First-principles data

| crystal | symmetry | case | method | remark | result |
|---|---|---|---|---|---|
| TlHfSe2 | P3m1, #156 | - | r2SCAN+rVV10 | - | volume per atom 27 Å³ per atom |
| GaAs–AlAs mixed crystal with 25% AlAs and Be impurities at a density of 10^18.55 cm⁻³ (growth conditions: 400 °C, anion share 0) | - | - | VASP (PBEsol with hybrid band edges) | in holes, at the solubility limit | log10 of the doping limit in cm⁻³ 16.95 |
| K2Na4Hg2O5 | I4/mmm | - | r2SCAN | - | volume per atom 19 Å³ per atom |
| Ac4Rh6Pd7 | Im-3m | - | r2SCAN | - | volume per atom 19 Å³ per atom |
| Ba2Ir | Fm-3m | (331) surface | PBE | - | WF 2.2 eV |
| Ni3Pb2As2 | P-3m1 | - | r2SCAN | - | formation energy -0.2 eV/atom |
| Ge: germanium with 2 C and 1 P added, and 4 Ge removed, in charge state +1, structure bd302f | - | - | Our DFT code (PBEsol) | - | ΔE vs. initial structure -0.31 eV |
| NaAs4O6Br | R3m | - | vdW-DF3-opt2 | - | total magnetic moment per atom 0.0 μB/atom |